First-principles data

r²SCAN+rVV10 predicts that a surface Ir atom (bonded to 9 Ir, and to O of the adsorbate; 0.1 Å above the adsorbate-free surface's top heavy atom; one of 3 alike) beside reacted N2O (split into N2 (on Ir) and O (on Ir)) on bare Ir(111) (coverage 0.98 per nm²) (remark: other products may be lower) has a shortest Ir–Ir bond length of 2.67 Å, a maximum Ir–Ir bond length of 2.80 Å and an Ir(surface)-O(adsorbate) bond distance of 2.04 Å.